HSE06 gives the scandium–vacancy complex (Sc$_{\mathrm{Al}}$–V$_{\mathrm{N}}$) in AlN (aluminum nitride) (charge +2, spin 1/2, about Cs symmetry, nucleus: Al with 4 N at 1.86 to 1.91 Å, 6.17 Å from the atom with the most spin, mean of 2 alike) (remark: the isotropic part lacks core polarization) a ²⁷Al isotropic hyperfine coupling constant of 5.73 MHz and an axial part b of the aluminum-27 hyperfine interaction (A∥ = A$_{iso}$ + 2b) of 0.58 MHz.
r²SCAN on HSE06 geometries gives substitutional cobalt on the aluminum site in α-alumina (charge -1, spin 3/2, about C3 symmetry, nucleus: Al with 6 O at 1.83 to 2.02 Å, 2.78 Å from the atom with the most spin, mean of 3 alike) (remark: the isotropic part lacks core polarization) a ²⁷Al isotropic hyperfine coupling constant of -0.33 MHz and an axial part b of the aluminum-27 hyperfine interaction (A∥ = A$_{iso}$ + 2b) of 0.86 MHz.